Simulation summary

When O-vacancy defect in low-density a-InGaZnO$_4$ (5.24 g cm⁻³) (168-atom cell, configuration 6) is calculated with HSE06 + transition-state theory with r2SCAN prefactors (remark: a learned potential made the glass; not checked against measurements; corrected for the glass's own relaxation), the log10 D$_0$ (cm²/s), q = +2, 100–400 °C is 0.4.